Compound  Space group  Method  Average bond length from Br to its 2 closest atoms [angstrom]  Average bond length from I to its 2 closest atoms [angstrom]
Br<sub>2</sub>ClH<sub>8</sub>ILi<sub>4</sub>O<sub>4</sub>  Pm, No. 6  DFT-PBEsol  2.307  2.424